First-principles data

Calculations on K4S4Sn (space group No. 215) with DFT (r2SCAN) (remark: doubtful: it includes the strain energy of another functional's geometry) yield an E_form of -1.16 eV atom⁻¹. With DFT (PBE), we obtain for Ni3PtSi2Sn2 (space group No. 6) an E_form of -0.40 eV atom⁻¹. With DFT (r2SCAN), we obtain for Ge4NiPt2Zr (space group No. 6) (remark: doubtful: it includes the strain energy of another functional's geometry) an E_form of -0.42 eV atom⁻¹. With DFT (PBE), we obtain for Al2CuRu (space group No. 67) an E_form of -0.49 eV atom⁻¹.